We ran DFT-LDA on a freestanding sheet of tin monoxide (+3% uniaxial strain along a shortest lattice vector) and found that its theoretical smallest direct gap is 3.153 eV.
When Bi3 O6 Sc1 in R3, no. 146 is calculated with HSEsol, the theoretical smallest direct gap is 3.287 eV.
When tetragonal CsAuCl3 perovskite in I4/mmm (+1.6% uniaxial strain along [001]) is calculated with HSE06@PBE, the theoretical smallest direct gap is 1.164 eV.
We ran HSE06 hybrid DFT on Mg2 O3 Zn1 in I4/mmm, no. 139 (-0.75% biaxial strain in the (001) plane) and found that its theoretical smallest direct gap is 5.211 eV.